Calculated properties

compound	symmetry	functional	result
Nb3Mo3Al2	R32, no. 155	r2SCAN	states at the Fermi level per eV per atom of its element (Nb 4d) 1.18; states at the Fermi level per eV per atom of its element (Mo 4d) 0.84; states at the Fermi level per eV per atom of its element (Al 3p) 0.37
C4H9N4Sb	P-1	r2SCAN+rVV10	formation energy 0.00 eV per atom